Calculated properties

The Rb_Ba defect in GaPt6Ba2Ge [#166] (site fraction 1/6) was studied in r2SCAN, where its density of states within about 0.4 eV of the Fermi energy equals 0.346 states/eV per atom.

Mg substituting for Sc in YScAl4 [F-43m] (1 in 8) was studied in HSE06, where its density of states within about 0.4 eV of the Fermi energy equals 0.431 states/eV per atom.

The neutral v_W defect (site 3 of 4) in W2TaN3 [#156] (supercell of 48 atoms) was studied in PBEsol, where its density of states within about 0.4 eV of the Fermi energy equals 0.522 states/eV per atom.

Within PBEsol, the As_Sn defect in SnZnCu4 [#216] (site fraction 1/4) is found to have a density of states within about 0.4 eV of the Fermi energy of 0.255 states/eV per atom.

The Be_Ru defect in modified-fluorite ruthenia (site fraction 1/8) was studied in PBEsol, where its density of states within about 0.4 eV of the Fermi energy equals 0.536 states/eV per atom.

The Au_Ti defect in Pt8Ti [#139] (20% Au doping) was studied in PBEsol, where its density of states within about 0.4 eV of the Fermi energy equals 0.953 states/eV per atom.

The Mn_Co defect in Pt3Co [#187] (site fraction 1/9) was studied in HSE12s, where its density of states within about 0.4 eV of the Fermi energy equals 0.570 states/eV per atom, its spin polarization near EF equals -12.01 % and its maximum site-projected spin moment equals 4.324 Bohr magnetons.

Mg substituting for W in hexagonal WC [P-6m2] (4.17% Mg) was studied in r²SCAN+SOC, where its density of states within about 0.4 eV of the Fermi energy equals 0.229 states/eV per atom.

Within revTPSS, the neutral Zr_W defect in WV4Zr [#216] (supercell of 24 atoms) is found to have a density of states within about 0.4 eV of the Fermi energy of 1.360 states/eV per atom.

Within HSE12, Bi substituting for W (site 3 of 3) in HfW3N2 [P4mm] (16.7% Bi) is found to have a density of states within about 0.4 eV of the Fermi energy of 0.252 states/eV per atom.

Ru7Mo3Nb4 [#10] was studied in r2SCAN, where its density of states within about 0.4 eV of the Fermi energy equals 0.634 states/eV per atom.

Within BEEF-vdW, a neutral H interstitial in MgIr2In [P4/mmm] (32-atom cell) is found to have a density of states within about 0.4 eV of the Fermi energy of 0.299 states/eV per atom.

Hg substituting for Ga in Y2Zn4GaAl3 [P-4m2] (1 in 4) was studied in BLYP, where its density of states within about 0.4 eV of the Fermi energy equals 0.279 states/eV per atom.

Within LDA+SOC, the Nb_Ti defect in Ga2PtRhTi2 [#187] (25% Nb doping) is found to have a density of states within about 0.4 eV of the Fermi energy of 0.589 states/eV per atom.

The As_S defect (site 3 of 7) in W3TaS7Te [#156] (site fraction 1/28) was studied in rVV10, where its density of states within about 0.4 eV of the Fermi energy equals 0.318 states/eV per atom.

Within HSE06, a neutral Ni vacancy in Ta2V3Ni [R-3m] (24-atom cell) is found to have a density of states within about 0.4 eV of the Fermi energy of 0.831 states/eV per atom.

Within HSE06, the neutral v_Ge defect (site 1 of 5) in SnGe7 [#12] (supercell of 32 atoms) is found to have a density of states within about 0.4 eV of the Fermi energy of 0.140 states/eV per atom.

The Ga_Al defect in Al2Pt9Mg [#123] (site fraction 1/8) was studied in PBEsol, where its density of states within about 0.4 eV of the Fermi energy equals 0.634 states/eV per atom.

Within N12, the neutral v_Ba defect in GaIn4Ag3Ba2 [#115] (supercell of 30 atoms) is found to have a density of states within about 0.4 eV of the Fermi energy of 0.559 states/eV per atom.

The neutral Ni_Cu defect in Al4CuNiCo2 [#123] (supercell of 32 atoms) was studied in r2SCAN, where its density of states within about 0.4 eV of the Fermi energy equals 0.326 states/eV per atom, its spin polarization near EF equals -5.50 %, its total magnetization of the cell equals 7.748 Bohr magnetons and its maximum site-projected spin moment equals 0.972 Bohr magnetons.

BiZnTi6 [#187] was studied in optB88-vdW (remark: doubtful: the average over energy may be far from the value at the Fermi level itself, and can even change the other way), where its density of states within about 0.4 eV of the Fermi energy equals 1.237 states/eV per atom.

A neutral Si interstitial in ZrTiCu2Si4 [P4mm] (32-atom cell) was studied in MS0, where its density of states within about 0.4 eV of the Fermi energy equals 0.220 states/eV per atom.

Within mBEEF, the neutral v_O defect in SnTaK2O6 [#225] (supercell of 30 atoms) is found to have a density of states within about 0.4 eV of the Fermi energy of 0.387 states/eV per atom.

The Zr_Ca defect in FeCaPN [#129] (site fraction 1/8) was studied in r2SCAN, where its density of states within about 0.4 eV of the Fermi energy equals 0.410 states/eV per atom.